Calculated properties

formula  symmetry  system  functional  result
AlNbO4  P-4m2  -  HSE06  calculated min. direct gap 3.679 eV
RbLiF2  C2/c  -1% uniaxial strain along [100]  PET-MAD-S 1.6 (machine-learned potential)  strain energy 0.292 meV atom⁻¹; stress along the uniaxial loading direction (positive for tension) -0.606 GPa
Mg3Zn2O5  I4/mmm  -  LDA  ΔH_f -2.34 eV per atom
Ti2ZrN3  Immm  (001) plane strained biaxially by +1%  PBEsol  near-Fermi-level density of states (DOS, window half-width ≈ 0.2 eV) 0.417 states/eV per atom; strain energy 3.414 meV atom⁻¹; mean in-plane stress σ_∥ (positive = tensile) 5.511 GPa